DFT results

gaseous NbCl5(thf)⁺, doublet, cation of: pentachloro(tetrahydrofuran)niobium | ωB97X-D3(BJ) | Hirshfeld charge on Nb 0.75 e | algebraically smallest Hirshfeld charge of an individual chlorine atom -0.05 e | most positive Cl net atomic charge by Hirshfeld partitioning 0.02 e | Hirshfeld fragment charge, THF 0.33 e | net Hirshfeld spin population at the Nb site 0.00 | lowest Hirshfeld atomic spin density among the Cl atoms 0.00
gaseous NbF4(OtBu)⁺, doublet, in loosely held pieces, cation of: (tert-butoxo)tetrafluoroniobium | ωB97X-D3(BJ) | Hirshfeld charge on Nb 1.05 e | algebraically smallest Hirshfeld charge of an individual fluorine atom -0.27 e | most positive F net atomic charge by Hirshfeld partitioning -0.22 e | net Hirshfeld spin population at the Nb site 0.86 | per-atom F Hirshfeld spin population 0.04
gaseous NbF5(OMe2)⁺, doublet, in loosely held pieces, cation of: (dimethyl ether)pentafluoroniobium | ωB97X-D3(BJ) | Hirshfeld charge on Nb 1.19 e | algebraically smallest Hirshfeld charge of an individual fluorine atom -0.29 e | most positive F net atomic charge by Hirshfeld partitioning -0.19 e | net Hirshfeld spin population at the Nb site 0.00 | per-atom F Hirshfeld spin population 0.00